Computed values

We ran rSCAN on CdSnS2 in P3m1 and found that its calculated lowest direct band-gap energy E_dir is 1.313 eV.
We ran DFT-HSE06 on MgSrBa2S4 in Cmmm and found that its calculated lowest direct band-gap energy E_dir is 3.124 eV.